DFT results

At the a fit to the RPA's screening (on r2SCAN's bands) level, monoclinic Sr₃YAlNb₄SiO₁₄ in P2₁ shows an inverse range of the screening of 1.34 Å⁻¹.
According to a fit to the RPA's screening (on r2SCAN's bands), orthorhombic PdSiSe in Pca2₁ has an inverse range of the screening of 1.34 Å⁻¹.